* AlB2-type GdB2(11-20), 4.9 Å film: GGA-PBEsol electron work function 3.10 eV
* WMoIrAg(010) in Pmm2, no. 25, 11.2 Å film: HSE electron work function 4.96 eV
* Sc3Zn4Si2(10-10) in P-62m, no. 189, 16.7 Å film: HSE electron work function 3.38 eV
* Pd3NiSb8 in R-3, (0001) surface, 7.4 Å film: OFR2 electron work function 4.53 eV
* Hf4TiC5(100) in I4/m, no. 87, 14.4 Å film: r²SCAN electron work function 3.74 eV
* ZrIrP(10-10) in P-62m, no. 189, 5.5 Å film: rev-vdW-DF2 electron work function 3.81 eV
* Y3Pt2Ni, (110) film, about 12 Å thick ({110} on the underlying cubic axes), with Au for the outermost Pt: HSE (remark: doubtful) electron work function 3.16 eV
* La2RhSn4(010) in Amm2, no. 38, 11.5 Å film: r²SCAN (remark: doubtful: the cell's symmetry or starting geometry may have kept it from a lower structure) electron work function 3.68 eV
* Sn2SiGe2(010) in C2/m, no. 12, 5.7 Å film: GGA-PBEsol electron work function 4.28 eV
* Ta3In(110) in P4/mmm, no. 123, 7.2 Å film: GGA-PBEsol electron work function 4.80 eV
* MnMoP2(11-20) in P6_3/mmc, no. 194, 4.8 Å film: HSE12 (remark: doubtful) electron work function 4.60 eV
* La3Ag2Ga4(010) in C2/m, no. 12, 9.2 Å film: r²SCAN electron work function 3.43 eV